DFT results

Task: estimate the r2SCAN+rVV10 result for an N atom (in C2CoNO3; bonded to O and Co) of the adsorbed product of the step Co(CO)3(NO) → Co(CO)2(NO)* + CO on (101) surface of α-cristobalite SiO2 with a single-silanol density of 4.9 nm⁻² (adsorbed at a surface density of 0.61 × 10¹⁴ per cm²) (remark: the product may have lower forms).
Answer: interatomic distance between bonded N and O atoms 1.18 Å, interatomic distance between bonded N and Co atoms 1.62 Å and vertical position with respect to the top non-H surface atom prior to adsorption 1.4 Å